Calculated properties

Within r2SCAN+SOC, a (100) slab of intermetallic TiPtPdAu (space group I-4m2) (film 3.9 angstroms in thickness) is found to have a work function of 5.1 eV.

A (001) slab of ordered CoSn0.5Ge0.5 (space group P2_1/c) (film 8.1 angstroms in thickness) was studied in r2SCAN, where its work function equals 4.5 eV.

Within PBEsol, a (10-10) slab of intermetallic ScZr2Zn6 (space group P6/mmm) (film 6.4 angstroms in thickness) is found to have a work function of 4.4 eV.

A (110)-oriented film of intermetallic MgMnAu2 (roughly 9 angstroms thick) was studied in HSE03, where its work function equals 4.1 eV.